Simulation summary

Sn₂Mg (R32, No. 155), neutral vacancy on the Sn sublattice (VSn) (next to 4 Mg and 8 Sn), 24 atoms per supercell; MS-PBEl; density of electronic states g(E) within roughly 0.4 eV on either side of the Fermi level 0.485 states/eV per atom
AlCu₄Y₂Ge₃ (C222, No. 21); r2SCAN; density of electronic states g(E) within roughly 0.4 eV on either side of the Fermi level 0.298 states/eV per atom
PtIr₂Fe (I-4m2, No. 119), Co incorporated on the Fe sublattice (CoFe), substitution level 1/8; r²SCAN+rVV10; density of electronic states g(E) within roughly 0.4 eV on either side of the Fermi level 0.777 states/eV per atom; electron spin polarization in an energy window around E_F -8.30 %; net spin magnetization integrated over the cell 28.69 Bohr magnetons; largest local spin magnetic moment μ_spin 3.366 Bohr magnetons
SnIr₄Sr₂Sb₃ (P-4m2, No. 115), neutral antisite Sb on the Ir sublattice (SbIr) (site 3 of 3), 30 atoms per supercell; r2SCAN; density of electronic states g(E) within roughly 0.4 eV on either side of the Fermi level 0.517 states/eV per atom
PbSe (P63/mmc), (11-20) surface, 8.4 Å film; BLYP; E_vac − E_CBM 3.5 eV; vs experimental value: PbSe (Fm-3m): electron affinity 4.2 eV
Pd₃Ti₂ (Cmcm, No. 63), (010) face, thickness t = 7.0 Å; r2SCAN; electron work function 4.3 eV
Zr₄N₃ (I4/mmm, No. 139); PBEsol; bulk modulus B_0 221 GPa
PtLaAs (I4₁md, No. 109); r2SCAN; density of electronic states g(E) within roughly 0.2 eV on either side of the Fermi level 0.420 states/eV per atom